Calculated properties

GGA-PBEsol gives Mn substituting for Ti in TiPtSi (F-43m) (12.5% Mn) a net spin moment of the cell of 3 μB and a largest spin moment on one atom of 3.330 μB. HSE predicts that the neutral In vacancy (V(In)) (site 2 of 5) in In5GaN6 (#156) (36-atom cell) has a net spin moment of the cell of 3 μB and a largest spin moment on one atom of 0.632 μB. GGA-PBEsol predicts that the neutral Zn vacancy (V(Zn)) in zinc blende ZnS (32-atom cell) (remark: doubtful: the moment doesn't fit the electron count, so bands are partly filled on this k-mesh) has a net spin moment of the cell of 0.734 μB and a largest spin moment on one atom of 0.060 μB. GGA-PBE predicts that Al substituting for Si (Al(Si)) (site 1 of 2) in ordered Hf0.5Zr0.5SiO4 (#119) (12.5% Al) (remark: doubtful: the moment doesn't fit the electron count, so bands are partly filled on this k-mesh) has a net spin moment of the cell of 0.773 μB and a largest spin moment on one atom of 0.041 μB. HSE predicts that As substituting for S in Hf2SSe3 (P3m1) (1 in 4) (remark: doubtful) has a net spin moment of the cell of 0.500 μB and a largest spin moment on one atom of 0.111 μB. GGA-PBEsol predicts that the neutral Mn vacancy (V(Mn)) in CdMnS2 (#160) (28-atom cell) has a net spin moment of the cell of 28 μB and a largest spin moment on one atom of 3.851 μB. GGA-PBE gives a neutral F interstitial defect (F(i)) in germanium nitride (Ge3N4) (#220) (28-atom cell) a net spin moment of the cell of 1 μB and a largest spin moment on one atom of 0.090 μB. r²SCAN gives Bi substituting for Si (Bi(Si)) (site 2 of 2) in lanthanum disilicate (La2Si2O7) (#11) (12.5% Bi) a net spin moment of the cell of 1 μB and a largest spin moment on one atom of 0.293 μB. GGA-PBE predicts that In substituting for Sn (In(Sn)) (site 2 of 2) in ordered Mg0.5Zn0.5SnO3 (#146) (1 in 8) has a net spin moment of the cell of 1 μB and a largest spin moment on one atom of 0.071 μB. LAK gives a neutral Mn vacancy in MnAl2O4 spinel (Fd-3m) (56-atom cell) (remark: doubtful: the moment doesn't fit the electron count, so bands are partly filled on this k-mesh) a net spin moment of the cell of 5.106 μB and a largest spin moment on one atom of 4.301 μB. PBEsol+D3 predicts that Cd substituting for In in corundum-type In2O3 (R-3c) (12.5% Cd) has a net spin moment of the cell of 1 μB and a largest spin moment on one atom of 0.160 μB. GGA-PBEsol predicts that Sn substituting for P (Sn(P)) (site 4 of 4) in ordered InP0.8As0.2 (#160) (25% Sn) (remark: doubtful) has a net spin moment of the cell of 0.255 μB and a largest spin moment on one atom of 0.091 μB. GGA-PBE predicts that C substituting for As (C(As)) (site 2 of 5) in In3Ga3PAs5 (#156) (6.67% C) (remark: doubtful) has a net spin moment of the cell of 0.087 μB and a largest spin moment on one atom of 0.008 μB. GGA-PBE gives Bi substituting for Si in Mg2TiSiO6 (R3) (1 in 4) a net spin moment of the cell of 1 μB and a largest spin moment on one atom of 0.171 μB. GGA-PBE gives the neutral Al vacancy (V(Al)) in ordered In0.5Al0.5P (#156) (36-atom cell) (remark: doubtful) a net spin moment of the cell of 0.491 μB and a largest spin moment on one atom of 0.082 μB. DFT-LDA gives a neutral Cr antisite on the Si site (Cr(Si)) in a sheet of chromium silicon telluride (CrSiTe3) (30-atom cell) a net spin moment of the cell of 20 μB and a largest spin moment on one atom of 3.079 μB. mBJ predicts that Zn substituting for Co (Zn(Co)) (next to 6 Co, 1 Ge and 6 Si) in ordered CoGe0.25Si0.75 (#146) (1 in 16) (remark: doubtful: the moment doesn't fit the electron count, so bands are partly filled on this k-mesh) has a net spin moment of the cell of 0.859 μB and a largest spin moment on one atom of 0.096 μB. PW91 gives the neutral Al vacancy (V(Al)) (site 2 of 3) in ordered Ga0.5Al0.5P (#156) (36-atom cell) (remark: doubtful) a net spin moment of the cell of 0.156 μB and a largest spin moment on one atom of 0.028 μB. GGA-PBE predicts that the neutral Sc vacancy (V(Sc)) (site 1 of 3) in Sc6InN7 (#71) (28-atom cell) has a net spin moment of the cell of 0.953 μB and a largest spin moment on one atom of 0.117 μB. GGA-PBEsol gives N substituting for O (N(O)) (next to 3 Mg and 1 Zn) in MgZn2O3 (#156) (16.7% N) a net spin moment of the cell of 0.919 μB and a largest spin moment on one atom of 0.324 μB. DFT-LDA gives Hg substituting for Al (Hg(Al)) (site 2 of 2) in CdAl4O7 (#15) (12.5% Hg) a net spin moment of the cell of 1 μB and a largest spin moment on one atom of 0.171 μB. GGA-PBE gives Au substituting for Pb (Au(Pb)) in Ca3PbF8 (#123) (1 in 4) a net spin moment of the cell of 1 μB and a largest spin moment on one atom of 0.594 μB. DFT-LDA gives the neutral Ti vacancy (V(Ti)) in ordered Hf0.25Zr0.5Ti0.25O2 (#82) (48-atom cell) a net spin moment of the cell of 3.999 μB and a largest spin moment on one atom of 0.463 μB. GGA-PBE predicts that Sb substituting for Te (Sb(Te)) (next to 6 Pb) in EuPb3Te4 (#221) (6.25% Sb) (remark: doubtful) has a net spin moment of the cell of 27.01 μB.